EAM (force field) gives Co3Pt2Cu (No. 12) (-1.5% biaxial strain parallel to (001)) an E_strain of 3.228 meV atom⁻¹ and an average in-plane normal stress (+ tensile, − compressive) of -2.909 GPa.
PET-OMat-S (machine-learned potential) gives Ti3NbC2N2 (No. 160) (-4.5% axial strain along [11-20] at fixed cross-section) an E_strain of 32.60 meV atom⁻¹ and a uniaxial stress σ (positive in tension) of -23.86 GPa.
SevenNet-0+D3(BJ) (machine-learned potential) gives CIF3 (No. 36) (+0.75% biaxial strain parallel to (010)) an E_strain of 0.106 meV atom⁻¹ and an average in-plane normal stress (+ tensile, − compressive) of 0.102 GPa.
PBEsol predicts that Ge2SiN4 (Fd-3m) (-0.75% biaxial strain in the (001) plane) has an E_strain of 1.712 meV atom⁻¹ and an average in-plane normal stress (+ tensile, − compressive) of -3.728 GPa.
PET-OMat-S (machine-learned potential) predicts that Mg12Zn2In3Ga (No. 174) (+3% (10-10) biaxial strain, out-of-plane dimension fixed) has an E_strain of 10.82 meV atom⁻¹ and an average in-plane normal stress (+ tensile, − compressive) of 2.497 GPa.
PBEsol predicts that In3GaP3Sb (No. 8) (+3% [010] uniaxial strain) has an E_strain of 5.505 meV atom⁻¹ and a uniaxial stress σ (positive in tension) of 2.193 GPa.
MACE-MPA-0 (machine-learned potential) predicts that UPt2In (No. 139) (+1% biaxial strain parallel to (001)) has an E_strain of 2.059 meV atom⁻¹ and an average in-plane normal stress (+ tensile, − compressive) of 1.646 GPa.
PET-OMat-S (machine-learned potential) predicts that NiMo2Si2 (No. 12) (+2% axial strain along [001] at fixed cross-section) has an E_strain of 4.601 meV atom⁻¹ and a uniaxial stress σ (positive in tension) of 5.451 GPa.
PBEsol predicts that B1 ZnO (-0.75% [001] uniaxial strain) has an E_strain of 0.332 meV atom⁻¹ and a uniaxial stress σ (positive in tension) of -1.129 GPa.
SevenNet-0 (machine-learned potential) gives MoP2 (Cmc21) (+1.6% biaxial strain in the (001) plane, other dimensions held) an E_strain of 8.280 meV atom⁻¹ and an average in-plane normal stress (+ tensile, − compressive) of 5.502 GPa.
SevenNet-0 (machine-learned potential) gives Ti2GaC (R3m) (-2% uniaxial strain along [1-100]) an E_strain of 3.258 meV atom⁻¹ and a uniaxial stress σ (positive in tension) of -3.770 GPa.
MACE-MPA-0 (machine-learned potential) predicts that WNiP (No. 189) (-1.2% [0001] uniaxial strain) has an E_strain of 0.750 meV atom⁻¹ and a uniaxial stress σ (positive in tension) of -1.567 GPa.